- Ru(0001) (clean surface), surface Ru atom (bonded to H and 9 Ru; 0.1 Å below the adsorbate-free surface's top heavy atom) beside the adsorbed product of the step Ta(NMe2)5 → Ta(NMe2)4* + NMe2*, areal coverage of 0.99 per square nanometer: r2SCAN ΔSCF on r2SCAN+rVV10 geometries (remark: its lab check passed, but had no case like this; the product may have lower forms) binding energy of the Ru 3d5/2 photoemission line (zero at the Fermi level, calibrated using one measured line) 279.65 eV, ΔE_B(Ru 3d5/2) relative to the substrate line -0.34 eV, initial-state contribution to the Ru 3d5/2 core-level shift relative to the substrate peak -0.31 eV, final-state component of the Ru 3d5/2 CLS (referenced to the substrate line) -0.03 eV